Computed values

At the HSE06 on r2SCAN geometries level, an O atom (neighbours Zn at 1.95 Å (which has 4 O), Ga at 1.95 Å (5 O), In at 2.15 Å (5 O), Zn at 2.22 Å (4 O); 2.44 Å from the defect) at interstitial H (charge 0; as H on metal; nearest metals Zn at 1.6 Å, In at 2.0 Å, Zn at 2.5 Å, Zn at 2.7 Å and Ga at 3.0 Å) in InGaZnO4 with an amorphous structure (remark: a learned potential made the glass; the structure isn't a minimum in HSE06; this form is never the stable one in HSE06) shows a Fermi contact coupling A_iso of ¹⁷O of -32.8 MHz, a ¹⁷O hyperfine coupling A_xx (smallest-magnitude principal value) of -12.2 MHz, a ¹⁷O hyperfine coupling A_yy (intermediate-magnitude principal value) of -12.5 MHz and a largest-magnitude principal value of the ¹⁷O hyperfine tensor of -73.8 MHz.